Within HSE06 trap levels in multiphonon rate equations with Poisson's equation, threefold-coordinated N adjacent to Nb in 2 nm HfO2 on 1.6 nm SiO2 is found to have a log10 of the threshold drift in mV of -0.664.